r2SCAN+rVV10 predicts that initially bare Si(111), with adatoms and rest atoms (2×2), after adsorbing 1.3 Br per nm² (1.53 nm² cell) (remark: from a provisional projection) has an avg. ICOHP (Si–Si back bonds, intact), before modification, surface Si binding 1 added Br of -5.51 eV and a final-state average ICOHP of the unbroken back bonds to Si of surface Si atoms having 1 added Br neighbors of -5.66 eV.